{"compound": "Pm-3m VIr3(100) on Pa-3 RuS2(100)", "method": "r2SCAN+rVV10 with HSE06 band edges", "remark": "this method failed a lab check: a barrier's change between two metals on one substrate", "n-type SBH [eV]": 0.06, "p-type SBH [eV]": 1.68}
{"compound": "Ta2B/SiGe(110) interface", "method": "r2SCAN with HSE06 band edges", "remark": "this method failed its lab check", "n-type SBH [eV]": 0.58, "p-type SBH [eV]": 0.45}
{"compound": "Mn3Ga(100) on cubic LaAlO3(100)", "method": "r2SCAN+rVV10 with HSE06 band edges", "remark": "this method failed a lab check: a barrier's change between two metals on one substrate", "n-type SBH [eV]": 0.77, "p-type SBH [eV]": 4.10}
{"compound": "HfN(100) on ScVO4(110)", "method": "r2SCAN+rVV10 with HSE06 band edges", "remark": "this method failed a lab check: a barrier's change between two metals on one substrate", "n-type SBH [eV]": 0.36, "p-type SBH [eV]": 3.78}
{"compound": "NiGe(011) on Si2N2O(110)", "method": "r2SCAN+rVV10 with HSE06 band edges", "remark": "this method failed a lab check: a barrier's change between two metals on one substrate", "n-type SBH [eV]": 4.06, "p-type SBH [eV]": 2.60}
{"compound": "ZrRu2/c-BN(001) interface", "method": "r2SCAN with HSE06 band edges", "remark": "this method failed its lab check", "n-type SBH [eV]": 2.66, "p-type SBH [eV]": 3.12}
{"compound": "MgPd on SiGe(110)", "method": "r2SCAN with HSE06 band edges", "remark": "this method failed its lab check", "n-type SBH [eV]": 0.71, "p-type SBH [eV]": 0.33}
{"compound": "GexHf1−xO2 (x = 0.7) deposited on 4H-SiC", "method": "r2SCAN with hybrid band edges", "remark": "a learned potential made the glass; this method failed a lab check: barrier for electrons", "ΔE_c (Ge0.7Hf0.3O2 relative to 4H-SiC) [eV]": 0.497}